Simulation summary

## BaTiOF4 (Pbcm)
r²SCAN results
one-dimensional rms displacement of Ba atoms at 0 K: 0.040 angstrom
one-dimensional rms displacement of Ti atoms at 0 K: 0.040 angstrom
one-dimensional rms displacement of O atoms at 0 K: 0.059 angstrom
one-dimensional rms displacement of F atoms at 0 K: 0.067 angstrom

## CuNb2O6 (P-1)
r²SCAN results
one-dimensional rms displacement of Cu atoms at 0 K: 0.044 angstrom
one-dimensional rms displacement of Nb atoms at 0 K: 0.032 angstrom
one-dimensional rms displacement of O atoms at 0 K: 0.057 angstrom

## Cs2S (Pnma)
r2SCAN+rVV10 results
one-dimensional rms displacement of Cs atoms at 0 K: 0.052 angstrom
one-dimensional rms displacement of S atoms at 0 K: 0.067 angstrom

## Y2MnPdO6 (P2_1/c)
r2SCAN+U results
one-dimensional rms displacement of Y atoms at 0 K: 0.036 angstrom
one-dimensional rms displacement of Mn atoms at 0 K: 0.035 angstrom
one-dimensional rms displacement of Pd atoms at 0 K: 0.032 angstrom
one-dimensional rms displacement of O atoms at 0 K: 0.056 angstrom

## Cr4AlB6 MAB phase
r²SCAN results
one-dimensional rms displacement of Cr atoms at 0 K: 0.035 angstrom
one-dimensional rms displacement of Al atoms at 0 K: 0.047 angstrom
one-dimensional rms displacement of B atoms at 0 K: 0.051 angstrom

## CdBeO2 (I-42d)
r²SCAN results
one-dimensional rms displacement of Cd atoms at 0 K: 0.039 angstrom
one-dimensional rms displacement of Be atoms at 0 K: 0.058 angstrom
one-dimensional rms displacement of O atoms at 0 K: 0.053 angstrom

## GaGeS (R-3m)
r2SCAN+rVV10 results
one-dimensional rms displacement of Ga atoms at 0 K: 0.045 angstrom
one-dimensional rms displacement of Ge atoms at 0 K: 0.043 angstrom
one-dimensional rms displacement of S atoms at 0 K: 0.053 angstrom

## CuCo3Sn2S8 (Imm2)
r²SCAN results
one-dimensional rms displacement of Cu atoms at 0 K: 0.049 angstrom
one-dimensional rms displacement of Co atoms at 0 K: 0.041 angstrom
one-dimensional rms displacement of Sn atoms at 0 K: 0.036 angstrom
one-dimensional rms displacement of S atoms at 0 K: 0.047 angstrom

## CuIn3P2S2 (P-4m2)
r²SCAN results
one-dimensional rms displacement of Cu atoms at 0 K: 0.057 angstrom
one-dimensional rms displacement of In atoms at 0 K: 0.041 angstrom
one-dimensional rms displacement of P atoms at 0 K: 0.049 angstrom
one-dimensional rms displacement of S atoms at 0 K: 0.051 angstrom

## Sr3CaPtO6 (R-3c)
r²SCAN results
one-dimensional rms displacement of Sr atoms at 0 K: 0.038 angstrom
one-dimensional rms displacement of Ca atoms at 0 K: 0.044 angstrom
one-dimensional rms displacement of Pt atoms at 0 K: 0.025 angstrom
one-dimensional rms displacement of O atoms at 0 K: 0.057 angstrom

## Au7P10I (P-31m)
r²SCAN results
one-dimensional rms displacement of Au atoms at 0 K: 0.038 angstrom
one-dimensional rms displacement of P atoms at 0 K: 0.045 angstrom
one-dimensional rms displacement of I atoms at 0 K: 0.051 angstrom

## SrCdB2O5 (C2/c)
r²SCAN results
one-dimensional rms displacement of Sr atoms at 0 K: 0.041 angstrom
one-dimensional rms displacement of Cd atoms at 0 K: 0.038 angstrom
one-dimensional rms displacement of B atoms at 0 K: 0.054 angstrom
one-dimensional rms displacement of O atoms at 0 K: 0.060 angstrom

## ScVO4 (Cmcm)
r²SCAN results
one-dimensional rms displacement of Sc atoms at 0 K: 0.044 angstrom
one-dimensional rms displacement of V atoms at 0 K: 0.038 angstrom
one-dimensional rms displacement of O atoms at 0 K: 0.059 angstrom

## melilite-type Dy2Be2GeO7
r²SCAN results
one-dimensional rms displacement of Dy atoms at 0 K: 0.030 angstrom
one-dimensional rms displacement of Be atoms at 0 K: 0.057 angstrom
one-dimensional rms displacement of Ge atoms at 0 K: 0.033 angstrom
one-dimensional rms displacement of O atoms at 0 K: 0.053 angstrom

## Sr2CeIrO6 (P2_1/c)
r²SCAN results
one-dimensional rms displacement of Sr atoms at 0 K: 0.043 angstrom
one-dimensional rms displacement of Ce atoms at 0 K: 0.030 angstrom
one-dimensional rms displacement of Ir atoms at 0 K: 0.025 angstrom
one-dimensional rms displacement of O atoms at 0 K: 0.060 angstrom

## SnNb3S6 (P6_3/mcm)
r²SCAN results
one-dimensional rms displacement of Sn atoms at 0 K: 0.046 angstrom
one-dimensional rms displacement of Nb atoms at 0 K: 0.034 angstrom
one-dimensional rms displacement of S atoms at 0 K: 0.046 angstrom